Task: estimate the r2SCAN result for trigonal BaBiTaO6 (space group P-31c).
Answer: electron density-of-states effective mass 0.96 m₀, effective conduction band density of states (300 K) 2.4e+19 cm^-3, energy separation between the two lowest conduction bands 0.00 eV, mh* 9.9 m₀, hole density-of-states effective mass 15 m₀ and hole effective density of states (Nv) at 300 K 1.5e+21 cm^-3

Q: What does r2SCAN+SOC give for C14H14N4O3S (space group P21)?
A: The energy separation of the spin-split valence bands is 0.00 meV and the SOC-induced conduction-band spin splitting is 0.00 meV.

Task: estimate the r2SCAN result for cubic Mg3Pt4B3 (space group I-43d).
Answer: Vzz(Mg) 0.76 ×10²¹ V/m², EFG asymmetry parameter η at the Mg site 0.00, modulus of the magnesium nuclear quadrupole coupling e²Qq/h 3.66 MHz, max. NQR freq. (Mg) 1.10 MHz, Vzz(B) -0.85 ×10²¹ V/m² and EFG asymmetry parameter η at the B site 0.00

Task: estimate the r2SCAN result for tetragonal CoAuAl2 (space group P4/mmm).
Answer: elastic stiffness constant C11 224 GPa, elastic stiffness constant C12 129 GPa, elastic stiffness constant C13 127 GPa, elastic stiffness constant C33 237 GPa, elastic stiffness constant C44 91.7 GPa and elastic stiffness constant C66 95.4 GPa

Q: What does r2SCAN give for tetragonal ScCo2Ni4 (space group I4/mmm)?
A: The Re εr at 633 nm wavelength is -5.0 and the imaginary dielectric function ε2(633 nm) is 25.

Q: What does r2SCAN+rVV10 give for orthorhombic ZrGeF6 (space group Cmme)?
A: The Zr 4d electron count per atom (filled states) is 1.5, the occupied Zr 4d band centre relative to the VBM is -4.71 eV, the Ge 4s electron count per atom (filled states) is 1.8, the occupied Ge 4s band centre relative to the VBM is -3.38 eV, the Ge 4p electron count per atom (filled states) is 0.8 and the occupied Ge 4p band centre relative to the VBM is -3.88 eV.

Task: estimate the r2SCAN shifted to the HSE06 gap result for tetragonal Pb6(BAs4O16)(AsO4) (space group P-4).
Answer: threshold energy for direct absorption of 1 per micrometer 4.59 eV, calculated absorption threshold measured from the band-gap energy 0.13 eV, threshold energy for direct absorption of 10 per micrometer 5.15 eV, 589 nm absorption coefficient due to k-conserving transitions 0.00 per μm and ideal solar cell efficiency η (thickness L = 0.5 μm, direct absorption) 0.0 %

Task: estimate the r2SCAN+U result for tetragonal Pb2TiVO6 (space group I4mm).
Answer: Vzz(V) 10.6 ×10²¹ V/m², EFG asymmetry parameter η at the V site 0.00, modulus of the vanadium nuclear quadrupole coupling e²Qq/h 13.4 MHz and max. NQR freq. (V) 2.87 MHz

Task: estimate the r2SCAN result for tetragonal MnRhPd2 (space group P4/mmm).
Answer: net spin moment 0.0 μB/atom

Task: estimate the r2SCAN result for rhombohedral SrIrGa2 (space group R-3m).
Answer: resistivity–mean free path product along the worst axis 94.9 ×10⁻¹⁶ Ω m²

Q: What does r2SCAN give for hexagonal Ta2CuGa3 (space group P6_3/mmc)?
A: The shear modulus is 111 GPa, the modulus of elasticity in tension is 276 GPa, the Poisson's ratio ν is 0.25, the ρ_calc is 12 g cm⁻³, the bulk modulus −V(∂P/∂V) is 182 GPa and the universal elastic anisotropy (AU) is 0.02.

Q: What does HSE06 give for monoclinic C14H14ClN3O2 (space group P2_1)?
A: The calculated Eg (direct) is 3.77 eV and the calculated band-gap energy (incl. SOC) is 3.77 eV.

Task: estimate the r2SCAN result for tetragonal YZn4 (space group I4/mmm).
Answer: density of states at the Fermi level 0.23 per eV per atom

Task: estimate the r2SCAN result for monoclinic BaAgMnSe3 (space group P2_1/m).
Answer: mean atomic volume 25 A^3/atom

Q: What does r2SCAN+U shifted to the HSE06 gap give for triclinic LiMo6Cl13 (space group P-1)?
A: The refractive index at 589 nm in a direction 46° from the a axis is 2.38, the n(589 nm) at 35° from the b axis is 2.40 and the refractive index at 42° from [001] at a wavelength of 589 nm is 2.41.

Q: What does r2SCAN+U give for triclinic Li8Mn2Pa2O11 (space group P1)?
A: The K/G is 1.84, the longitudinal sound velocity is 4.93 km/s, the transverse speed of sound is 2.76 km/s, the Debye-averaged speed of sound is 3.08 km/s, the θD is 410 K and the theoretical minimum κL is 1.2 W/mK.